V-Al compound V3Al (Pm-3n) / HSE12s / density of states N(E) averaged over approximately EF ± 0.4 eV: 1.146 states/eV per atom
SrHfIr2Al (I-4m2), (100) surface, 4.2 Å film / optB88-vdW (remark: doubtful: it includes the strain energy of another functional's geometry) / surface formation energy: 1.65 J/m2
Zr4CuC2N (R-3m), neutral carbon-on-nitrogen antisite (C_N), 32-atom supercell, referenced to the pure elements / r2SCAN+SOC (remark: doubtful: it includes the strain energy of another functional's geometry) / formation enthalpy: 1.74 eV
ZnSiO3 (R3m), (11-20) face, 11.0 Å slab / r2SCAN / ionisation energy: 7.13 eV
TiNi6Ge (P4/mmm), Cu substituting for Ni (next to 8 Ni and 4 Ti), 1 in 24 / LDA / density of states N(E) averaged over approximately EF ± 0.4 eV: 0.477 states/eV per atom
La4N2SSe2 (C2/m), (010) face, 6.0 Å slab / PBEsol (remark: doubtful: the gap is so narrow that the bands may be crossed or inverted) / theoretical lowest direct band-gap energy E_dir: 0.033 eV
Pt-Ag compound Pt3Ag2, film, in (0001) orientation,, ~12 Å thick, outermost Pt replaced by Cu / r2SCAN / density of states N(E) averaged over approximately EF ± 0.2 eV: 0.331 states/eV per atom
Sr-Au-Zn compound Sr2AuZn3 (Fmmm), substitutional gallium on the zinc site (Ga_Zn) (site 2 of 2), site fraction 1/18 / r2SCAN / lattice constant a: 8.546 Å / b-axis length: 9.023 Å / c-axis length: 15.59 Å / ⟨d⟩ from the doped site to its 3 NNs: 2.563 Å / per-atom volume change ΔV/V0: -0.030 %
TiRuNiAl (Pmmm), Au substituting for Ru, 1 in 8 / r2SCAN / density of states N(E) averaged over approximately EF ± 0.4 eV: 0.675 states/eV per atom
IrPd3As8 (R-3), Si substituting for As (next to 1 As and 3 Pd), 1 in 16 / HSE06 / substitution energy: 0.54 eV
SiO2 (I41/amd), substitutional nitrogen on the oxygen site (N_O) (site 1 of 3), 3.12% N substitution / vdW-DF-C09 / M_tot per cell: 1 μB / largest local magnetic moment (spin contribution): 0.696 μB
AgCd2GaO4 (silver cadmium gallium oxide) (I-42m) / LDA / theoretical band-gap energy: 0.00 eV